Computed values

When HgVCl3 in P63/mmc is calculated with r2SCAN+U, the net magnetization is 0.00 μ_B/atom.
We ran PBE on VNbC2 in #166 and found that its net magnetization is 0.00 μ_B/atom.
We ran PBE on BaCaO2 in P63/mmc and found that its net magnetization is 0.00 μ_B/atom.
We ran PBE on Ta4Os4Ir5Pt3 in P-42m and found that its net magnetization is 0.00 μ_B/atom.